Within r2SCAN, ScTe (scandium monotelluride) (#194) (no spin) is found to have an energy of formation of -1.3 eV per atom.

Within vdW-DF-cx, Tl2O (thallium(I) oxide) (#164) is found to have a calculated excess of a free layer's least direct gap over its band gap of 0.00 eV, a depth of a free layer's highest filled level below the vacuum's of 4.93 eV, a step in the vacuum level across a free layer of 0.00 eV, a calculated excess of a free layer's band gap over the crystal's of 0.55 eV and a net moment of a free layer of 0 μB per nm².

Within r²SCAN+rVV10, RbAg2EuTe4 (#99) is found to have a volume of 30 Å³ per atom.

Within r2SCAN, K2SnS3 (potassium trithiostannate) (#62) is found to have an energy of formation of -1.1 eV per atom.

Within r2SCAN, MnFeSiN3 (C2) is found to have an energy of formation of -0.7 eV per atom.

Within an independent-particle absorption spectrum (r²SCAN+rVV10, shifted to HSE06's gap), Pd3BrCl5 (P-1) (gap: HSE06, wavelength: 2000, thickness: 500) is found to have a calculated height of the onset of absorption above the band gap of 0.54 eV, a spread of the onset of absorption between polarisations of 0.16 eV, an absorption coefficient at 2000 nm of 0.00 per μm and a limiting solar efficiency of a film 500 nm thick of 9.8 %.

Li4BeP2 (P-4m2) was studied in LAK, where its volume equals 13 Å³ per atom.

TbMnC2 (#38) was studied in r2SCAN (remark: 4f moments left out), where its largest atomic moment equals 2.52 μB, its magnetisation equals 0.56 T, its size of the spin polarisation at Fermi level equals 20 % and its lead of parallel spins over the best other order equals 24 meV per magnetic atom.